ScBiFe2O6 in R3, No. 146, AFM stacking of FM (0001) layers; r2SCAN meta-GGA; max. atomic spin moment ms 3.778 μB; total energy with respect to the ferromagnetically initialised solution -254.9 meV per Fe atom
ZrMnRhGe in F-43m, No. 216, cell parameters taken from TiMnRhGe; MS2; max. atomic spin moment ms 0.000 μB